Calculated properties

crystal; space group; functional; remark; result
Sr4Rh2Zn3; C2/m, #12; DFT-r2SCAN; -; "avg. Bader vol. (Sr) 26.4 Å3; avg. Bader vol. (Rh) 28.5 Å3; avg. Bader vol. (Zn) 26.5 Å3"
SrAu2Sn2; P4/nmm, #129; DFT-r2SCAN; -; "real part of the dielectric function at 633 nm -5.8; imaginary permittivity ε″ at 633 nm 14"
Ba4AsSe3; I4/mmm; r2SCAN+rVV10; -; "electric field gradient Vzz at As -19.0 ×10²¹ V/m²; asymmetry parameter η of the As EFG tensor 0.17; As quadrupolar coupling magnitude 143 MHz; frequency of the uppermost As NQR line 71.9 MHz"
manganese(II) carbodiimide (MnCN2); R-3m, #166; DFT-r2SCAN; -; "avg. Bader vol. (Mn) 10.0 Å3; avg. Bader vol. (C) 6.4 Å3; avg. Bader vol. (N) 14.6 Å3"
HfCuSn2; P4/nmm; DFT-r2SCAN; -; "Hf 5d PDOS at EF (states/eV/Hf atom) 0.96; Cu 3d PDOS at EF (states/eV/Cu atom) 0.12; Sn 5s PDOS at EF (states/eV/Sn atom) 0.035; Sn 5p PDOS at EF (states/eV/Sn atom) 0.27"
Cs2Na2CeS4; C2/m, #12; r2SCAN+rVV10; -; splitting of the top two valence bands 0.10 eV
Sr2Al3Ge4; Cmce; DFT-r2SCAN; -; formation energy from the elements -0.37 eV per atom
La4BiAs2Se; P2/m, #10; r2SCAN+rVV10; metallic, and in good metals electrons carry most of the heat; "bulk-to-shear modulus ratio 1.71; vl 4.22 km s⁻¹; transverse acoustic velocity 2.42 km s⁻¹; average sound speed v_avg 2.69 km s⁻¹; Debye temperature θD 255 K; lower limit of lattice thermal conductivity 0.51 W/(m K)"
Ba2RhPtSn4; Amm2, #38; DFT-r2SCAN; metallic, and in good metals electrons carry most of the heat; "bulk-to-shear modulus ratio 2.46; vl 3.38 km s⁻¹; transverse acoustic velocity 1.74 km s⁻¹; average sound speed v_avg 1.95 km s⁻¹; Debye temperature θD 193 K; lower limit of lattice thermal conductivity 0.42 W/(m K)"
Mg15Zr; P-6m2, #187; DFT-r2SCAN; -; volume 22.5 Å³ per atom
Mg2VWO6; P21/c, #14; r2SCAN+U; -; "critical temperature for antiferromagnetic order 138 K; mean-field critical temperature 200 K; TCW 37 K; magnon energy bandwidth 133 meV; fastest spin-wave speed 14 km s⁻¹"
La5Ge2C2; Pbam, #55; DFT-r2SCAN; -; "single-crystal elastic constant C11 76.5 GPa; single-crystal elastic constant C12 37.7 GPa; single-crystal elastic constant C13 44.5 GPa; single-crystal elastic constant C22 92.8 GPa; single-crystal elastic constant C23 40.2 GPa; single-crystal elastic constant C33 117 GPa"
Sc12Ni5Sn; Immm, #71; DFT-r2SCAN; -; total spin moment (SOC included) 0.95 μB per formula unit
Ba2Au3Zn4In; P-4m2, #115; DFT-r2SCAN; -; "λ at the reflectance dip 460 nm; dip reflectivity R_dip 57 %"
LaY2Cu2Ga2; R-3m, #166; DFT-r2SCAN; -; "avg. Bader vol. (La) 23.9 Å3; avg. Bader vol. (Y) 19.5 Å3; avg. Bader vol. (Cu) 21.1 Å3; avg. Bader vol. (Ga) 26.9 Å3"
Li2Cu2IrO6; C2/m; DFT-r2SCAN; -; "effective mass of electrons at an angle of 9° to the crystallographic a axis 2.4 m₀; electron effective mass at 9° from the normal to the ab plane 5.0 m₀; effective electron mass in the b direction 5.3 m₀"
cobaltous sulfide (CoS); P4/m, #83; DFT-r2SCAN; -; "3d-projected electron count per Co site in the occupied bands 7.5; centroid of the occupied Co 3d PDOS (E_VBM = 0) -2.53 eV; 3p-projected electron count per S site in the occupied bands 4.8; centroid of the occupied S 3p PDOS (E_VBM = 0) -3.96 eV"
SrMg5Si2; Immm, #71; DFT-r2SCAN; -; "ωp 2.41 eV; Fermi velocity vF (rms) 4.20 ×10⁵ m/s; ρ0λ product 38.9 ×10⁻¹⁶ Ω m²; ħω_p,min 2.07 eV; max. plasma freq. 2.64 eV; resistivity scaling figure of merit ρλ for the best axis 33.5 ×10⁻¹⁶ Ω m²"
C18H13BrSe; P-1, #2; r2SCAN+rVV10; -; centroid of the occupied Br 4p PDOS (E_VBM = 0) -3.41 eV
Sr2Zr3O8; C2/m, #12; DFT-r2SCAN; -; compression modulus 115 GPa
tantalum(IV) chloride (TaCl4); C2/m, #12; r2SCAN+rVV10; -; "electric field gradient Vzz at Ta -13.0 ×10²¹ V/m²; asymmetry parameter η of the Ta EFG tensor 0.70; Ta quadrupolar coupling magnitude 993 MHz; frequency of the uppermost Ta NQR line 202 MHz"
SrSn3Se4; Pm, #6; r2SCAN+rVV10; -; formation energy from the elements -0.93 eV per atom
Ta7Mo; Cmmm, #65; DFT-r2SCAN; -; "real part of the dielectric function at 633 nm -1.6; imaginary permittivity ε″ at 633 nm 12"
calcium thiocyanate (Ca(SCN)2); C2/c, #15; DFT-r2SCAN; -; "S quadrupolar coupling magnitude 35.0 MHz; frequency of the uppermost S NQR line 17.5 MHz"